DFT results

H loss from cyclo[C(CHO)CHCHCHCH]* to the surface, giving cyclo[C(CO)CHCHCHCH]* + H*, on Rh(100) by r2SCAN+rVV10//rev-vdW-DF2 (remark: the same calculation in rev-vdW-DF2 missed its lab check) → Ea from the adsorbed reactant 0.73 eV
H/Si(100)-(2×1) at 1 ML coverage (one H on each dimerized Si), band of the bend of SiH bonded to three Si (the higher in wavenumber of 2 such; one mode per cell) at the reacting site after the step Si-H* + Ir(acac)3 → Si-Ir(acac)2* + Hacac, 1.2 nm² cell by r2SCAN+rVV10 (remark: not checked against measurements; the product may have lower forms) → out-of-plane IR intensity per cell 0.0 km/mol